Cr(SO4)F (C2/c) by r²SCAN+U shifted to the HSE06 gap → refractive index n at 59° from [100] (λ = 589 nm) 1.72, refractive index at 589 nm for light polarized along b 1.76, n(589 nm) at 30° from c 1.78
C3H12N12O2 (P-1) by r²SCAN+rVV10 shifted to the HSE06 gap → refractive index n at 17° from [100] (λ = 589 nm) 1.58, refractive index for 589 nm light polarised at an angle of 32° to the b-axis 1.76, n(589 nm) at 9° from c 1.86
CaAg₂SiF₈ (P2/m) by r²SCAN shifted to the HSE06 gap → refractive index n at 43° from [100] (λ = 589 nm) 1.49, n(589 nm) at 46° from c 1.51, refractive index at 589 nm for light polarized along b 1.53
RbGe₃P₃ (Pmc2₁) by r²SCAN+rVV10 shifted to the HSE06 gap → a-axis refractive index at 589 nm 3.33, refractive index at 589 nm for light polarized along b 3.00, c-axis refractive index at 589 nm 3.29
rubidium potassium plutonium oxide Rb₃K₂PuO₆ (C2/m) by r²SCAN shifted to the HSE06 gap → a-axis refractive index at 589 nm 1.94, refractive index at 589 nm for light polarized along b 1.94, refractive index n for 589 nm light polarised normal to (001) 1.96
thallium thorium tin sulfide Tl₂ThSnS₄ (P2/m) by r²SCAN+rVV10 shifted to the HSE06 gap → n(589 nm) at 8° from c 3.38, refractive index at 589 nm for light polarized along b 3.52, n(589 nm) nearly ⊥ bc 3.53
C9H9BrCuN5 (P-1) by r²SCAN+rVV10 shifted to the HSE06 gap → refractive index for 589 nm light polarised at an angle of 41° to the b-axis 1.61, refractive index n at 28° from [100] (λ = 589 nm) 1.93, n(589 nm) at 45° from c 2.07
rubidium strontium tantalum oxide Rb₃Sr₂TaO₆ (C2/m) by r²SCAN shifted to the HSE06 gap → refractive index n for 589 nm light polarised normal to (001) 1.85, a-axis refractive index at 589 nm 1.88, refractive index at 589 nm for light polarized along b 1.88
NaLiCdBr4 (Imma) by r²SCAN+rVV10 shifted to the HSE06 gap → a-axis refractive index at 589 nm 1.84, refractive index at 589 nm for light polarized along b 1.86, c-axis refractive index at 589 nm 1.87
copper chromium diselenide (CuCrSe₂) (R3m) by r²SCAN shifted to the HSE06 gap → n(E ⊥ c) at 589 nm 4.16, c-axis refractive index at 589 nm 3.87
LiCeOS (P4/nmm) by r²SCAN shifted to the HSE06 gap → n(E ⊥ c) at 589 nm 2.11, c-axis refractive index at 589 nm 2.06
Pb₁₀O₄(BO₃)₃I₃ (Cc) by r²SCAN shifted to the HSE06 gap → a-axis refractive index at 589 nm 2.28, refractive index n for 589 nm light polarised normal to (001) 2.34, refractive index at 589 nm for light polarized along b 2.35
KNb(PO₄)₂ (C2/c) by r²SCAN shifted to the HSE06 gap → n(589 nm) at 5° from c 1.80, refractive index at 589 nm for light polarized along b 1.84, n(589 nm) nearly ⊥ bc 1.85
C₉H₇NaO₇ (P-1) by r²SCAN+rVV10 shifted to the HSE06 gap → refractive index for 589 nm light polarised at an angle of 4° to the b-axis 1.55, refractive index n at 28° from [100] (λ = 589 nm) 1.82, n(589 nm) at 29° from c 1.92
RhAsTe (Pca2₁) by r²SCAN shifted to the HSE06 gap → a-axis refractive index at 589 nm 5.94, refractive index at 589 nm for light polarized along b 5.63, c-axis refractive index at 589 nm 5.90
bismuth aluminum oxide BiAlO₄ (Cmmm) by r²SCAN shifted to the HSE06 gap → a-axis refractive index at 589 nm 2.67, refractive index at 589 nm for light polarized along b 2.34, c-axis refractive index at 589 nm 2.26
potassium promethium plutonium telluride K₂PmPuTe₄ (P2/m) by r²SCAN+rVV10 shifted to the HSE06 gap → refractive index n for 589 nm light polarised normal to (001) 2.47, refractive index at 589 nm for light polarized along b 2.86, a-axis refractive index at 589 nm 2.90
potassium lead iridium oxide K₃PbIrO₆ (R-3c) by r²SCAN shifted to the HSE06 gap → n(E ⊥ c) at 589 nm 2.39, c-axis refractive index at 589 nm 7.06
barium titanium tantalum oxide Ba₂TiTaO₆ (Immm) by r²SCAN+U shifted to the HSE06 gap → a-axis refractive index at 589 nm 2.41, refractive index at 589 nm for light polarized along b 2.54, c-axis refractive index at 589 nm 2.55
C4H8N2O3 (P21/c) by r²SCAN+rVV10 shifted to the HSE06 gap → n(589 nm) at 37° from c 1.51, refractive index n at 52° from [100] (λ = 589 nm) 1.68, refractive index at 589 nm for light polarized along b 1.71
potassium yttrium scandium selenide K₄Y₃ScSe₈ (R-3m) by r²SCAN+rVV10 shifted to the HSE06 gap → n(E ⊥ c) at 589 nm 2.52, c-axis refractive index at 589 nm 2.33
cesium copper zirconium fluoride Cs₂Cu₃ZrF₁₂ (P2₁/m) by r²SCAN shifted to the HSE06 gap → refractive index n at 33° from [100] (λ = 589 nm) 1.48, refractive index at 589 nm for light polarized along b 1.54, n(589 nm) at 38° from c 1.56
Sr2PtO3 (Immm) by r²SCAN shifted to the HSE06 gap → a-axis refractive index at 589 nm 2.22, refractive index at 589 nm for light polarized along b 2.24, c-axis refractive index at 589 nm 2.24
potassium lithium manganese iodide KLiMnI₄ (I-4) by r²SCAN+U+rVV10 shifted to the HSE06 gap → n(E ⊥ c) at 589 nm 1.95, c-axis refractive index at 589 nm 1.84
C₈H₃ClO₃ (P-1) by r²SCAN+rVV10 shifted to the HSE06 gap → refractive index for 589 nm light polarised at an angle of 24° to the b-axis 1.65, n(589 nm) at 35° from c 1.92, refractive index n at 32° from [100] (λ = 589 nm) 2.09
rubidium silver chloride RbAgCl₂ (Cmcm) by r²SCAN+rVV10 shifted to the HSE06 gap → a-axis refractive index at 589 nm 1.78, refractive index at 589 nm for light polarized along b 1.79, c-axis refractive index at 589 nm 1.74
KSrBO₃ (P6₃/mmc) by r²SCAN shifted to the HSE06 gap → n(E ⊥ c) at 589 nm 1.64, c-axis refractive index at 589 nm 1.62
neodymium yttrium iodide NdYI₆ (C2) by r²SCAN+rVV10 shifted to the HSE06 gap → refractive index n for 589 nm light polarised normal to (001) 2.15, a-axis refractive index at 589 nm 2.19, refractive index at 589 nm for light polarized along b 2.19
KNaMoO2F4 (P4/nmm) by r²SCAN shifted to the HSE06 gap → n(E ⊥ c) at 589 nm 1.53, c-axis refractive index at 589 nm 2.01
Rb2K3OsO6 (C2/m) by r²SCAN shifted to the HSE06 gap → refractive index at 589 nm for light polarized along b 1.53, refractive index n at 20° from [100] (λ = 589 nm) 1.91, n(589 nm) at 42° from c 2.20
Sr₂HgSbP (Cmc2₁) by r²SCAN shifted to the HSE06 gap + spin-orbit coupling → a-axis refractive index at 589 nm 4.02, refractive index at 589 nm for light polarized along b 3.56, c-axis refractive index at 589 nm 3.99
protactinium uranium oxide PaU₂O₈ (Pmma) by r²SCAN shifted to the HSE06 gap → a-axis refractive index at 589 nm 2.13, refractive index at 589 nm for light polarized along b 2.23, c-axis refractive index at 589 nm 2.32